TiTa3NbC4 (Cm) by HISS+SOC (remark: doubtful: it includes the strain energy of another functional's geometry) => ΔH_mix relative to TiNb4C4 (I4/m) and TiTa4C4 (I4/m) -1.401 meV atom⁻¹